A neutral Al vacancy defect in fluorite-type Al$_2$Cu (periodic cell with 24 atoms) was studied in r2SCAN, where its average outward displacement of the defect's nearest neighbors equals 0.029 Å and its maximum displacement of a host atom from its unrelaxed position equals 0.029 Å. Within PBEsol, a neutral Ni-on-Cu antisite defect in Ag$_3$CuNi$_2$Sn$_2$ (Amm2, #38) (periodic cell with 32 atoms) is found to have an average outward displacement of the defect's nearest neighbors of -0.060 Å and a maximum displacement of a host atom from its unrelaxed position of 0.498 Å. Within PBEsol, a neutral Si-on-Ta antisite defect in TaSi$_4$C$_5$ (P3m1, #156) (periodic cell with 40 atoms) is found to have an average outward displacement of the defect's nearest neighbors of -0.151 Å and a maximum displacement of a host atom from its unrelaxed position of 0.205 Å. A neutral N vacancy defect (next to 3 Ge) in Ge$_3$Si$_3$N$_8$ (P$\bar{6}$, #174) (periodic cell with 28 atoms) was studied in LDA, where its average outward displacement of the defect's nearest neighbors equals -0.115 Å and its maximum displacement of a host atom from its unrelaxed position equals 0.115 Å.